Formula	Space group	System	Theory	Remark	Result
monoclinic ZrO₂	-	N–Al defect pair (NO–AlZr), charge +3, spin 1/2, on the O site with 3 Zr at a mean 2.09 Å, about C1 symmetry, nucleus: Zr with 6 O at 2.01 to 2.28 Å and 1 N at 2.86 Å, 2.86 Å from the atom with the most spin	DD-PBE0 on HSE06 geometries	-	⁹¹Zr nuclear quadrupole coupling constant (NQCC) 57.2 MHz; local spin population from Voronoi analysis 0.015 electrons
hafnium zirconium oxide HfZrO₄	Pc	W–La defect pair (WHf–LaZr), polar orthorhombic phase, Hf and Zr in alternate (001) planes, charge 0, spin 1/2, about C1 symmetry, nucleus: Zr with 7 O at 2.03 to 2.26 Å, 3.48 Å from the atom with the most spin	PBEsol on HSE06 geometries	not checked against measurements	⁹¹Zr nuclear quadrupole coupling constant (NQCC) 16.2 MHz